Simulation summary

HSE06 predicts that Ag on Si's site in 4H-SiC [P63mc] (4H polytype, charge 0, spin 3/2, on the hexagonal site of Si, about C3v symmetry, nucleus: Si with 4 C at 1.84 to 1.89 Å, 3.11 Å from the atom with the most spin, mean of 6 alike) (remark: the isotropic part lacks core polarization) has a ²⁹Si A-tensor principal component of least magnitude of 5.59 MHz, a ²⁹Si A-tensor principal component of second-largest magnitude of 6.30 MHz and a ²⁹Si principal hyperfine coupling constant of largest magnitude of 6.40 MHz.

HSE06 gives the Sn_Si–Pt_Si center in silicon (charge -1, spin 1/2, about C1 symmetry, nucleus: Si with 1 Pt at 2.31 Å and 3 Si at 2.33 to 2.37 Å, 2.31 Å from the atom with the most spin) (remark: sensitive to the k-mesh; rough, as it's sensitive to the k-mesh; the isotropic part lacks core polarization) a ²⁹Si A-tensor principal component of least magnitude of -99.9 MHz, a ²⁹Si A-tensor principal component of second-largest magnitude of -102 MHz and a ²⁹Si principal hyperfine coupling constant of largest magnitude of -156 MHz.